First-principles data

Crystal	System	Functional	Remark	Initial state energy (EIS) with respect to the isolated neutral DB, gaseous H2 and a hole at the GaN valence band edge [eV]
three-Ga-backed N dangling-bond trap near Si3N4 on polar-face GaN	1.0 Å into the GaN from interface 2, the N face, (000-1), of GaN against Si3N4, total charge +1, reaction: N-H + H on an anion → bare N + H2	HSE06	one path at one site in one model; the bonds that change differ from those named; the H2 is bound to the site; the path dips below its start; a lower spin state wasn't relaxed; not checked against measurements	-5.28